Calculated properties

| Compound | Space group | Method | Result |
|---|---|---|---|
| monoclinic AuCs6I2Br3 | C2/m, monoclinic | r2SCAN+rVV10 | distance between the nearest cesium and bromine atoms 3.59 Å; distance between the nearest cesium and gold atoms 3.66 Å; distance between the nearest cesium and iodine atoms 3.77 Å |
| NaBiMoReO8 | I-4 | r2SCAN+U | distance between the nearest molybdenum and oxygen atoms 1.78 Å; distance between the nearest rhenium and oxygen atoms 1.78 Å; distance between the nearest bismuth and oxygen atoms 2.43 Å; distance between the nearest sodium and oxygen atoms 2.53 Å |
| monoclinic PdAgTe4 | P2/m, monoclinic | r2SCAN+rVV10 | distance between the nearest palladium and tellurium atoms 2.64 Å; distance between the nearest silver and tellurium atoms 2.79 Å |
| trigonal Cm2GeBr2 | P-3m1, trigonal | r2SCAN+rVV10 | shortest Cm–Ge bond length 2.93 Å; shortest Cm–Br bond length 3.01 Å |
| orthorhombic VTa2Ti2B6 | Cmmm, orthorhombic | DFT-r2SCAN | B–B nearest-neighbor distance 1.71 Å; distance between the nearest titanium and boron atoms 2.29 Å; distance between the nearest tantalum and boron atoms 2.36 Å; distance between the nearest vanadium and boron atoms 2.38 Å |
| monoclinic NaPH2 | C2/c, monoclinic | DFT-r2SCAN | distance between the nearest phosphorus and hydrogen atoms 1.43 Å; distance between the nearest sodium and hydrogen atoms 2.66 Å |
| monoclinic WCaSbO6 | C2/c, monoclinic | r2SCAN+U | distance between the nearest tungsten and oxygen atoms 1.94 Å; distance between the nearest antimony and oxygen atoms 1.96 Å; distance between the nearest calcium and oxygen atoms 2.39 Å |
| monoclinic Au8Ge3Bi3 | C2/m, monoclinic | DFT-r2SCAN | distance between the nearest gold and germanium atoms 2.54 Å; distance between the nearest gold and bismuth atoms 2.87 Å |
| tetragonal Ni12Cr3Ti | P4/mmm, tetragonal | DFT-r2SCAN | distance between the nearest chromium and nickel atoms 2.48 Å; Ni–Ni nearest-neighbor distance 2.49 Å; distance between the nearest titanium and nickel atoms 2.50 Å |
| rhombohedral GaInMgO4 | R3m, rhombohedral | DFT-r2SCAN | distance between the nearest gallium and oxygen atoms 1.92 Å; distance between the nearest magnesium and oxygen atoms 1.98 Å; distance between the nearest indium and oxygen atoms 2.19 Å |
| monoclinic Pd3NiTiZr2As4 | Pm, monoclinic | DFT-r2SCAN | distance between the nearest nickel and arsenic atoms 2.38 Å; distance between the nearest palladium and arsenic atoms 2.45 Å; distance between the nearest zirconium and arsenic atoms 2.64 Å; distance between the nearest titanium and arsenic atoms 2.71 Å |
| rhombohedral Co3Ti2Si2 | R3m, rhombohedral | DFT-r2SCAN | distance between the nearest titanium and cobalt atoms 2.36 Å; distance between the nearest cobalt and silicon atoms 2.39 Å |
| rhombohedral GaInNb6 | R-3, rhombohedral | DFT-r2SCAN | Nb–Nb nearest-neighbor distance 2.55 Å; distance between the nearest niobium and gallium atoms 2.86 Å; distance between the nearest niobium and indium atoms 2.93 Å |
| monoclinic CdBiO2F | P21/m, monoclinic | r2SCAN+rVV10 | distance between the nearest bismuth and oxygen atoms 2.07 Å; distance between the nearest cadmium and fluorine atoms 2.15 Å |
| ZrTa2C | Cmmm | DFT-r2SCAN | distance between the nearest tantalum and carbon atoms 2.14 Å; distance between the nearest zirconium and carbon atoms 2.42 Å |
| ZrAu2Zn2 | Cmcm | DFT-r2SCAN | Zn–Zn nearest-neighbor distance 2.67 Å; distance between the nearest gold and zinc atoms 2.68 Å; distance between the nearest zirconium and gold atoms 2.80 Å |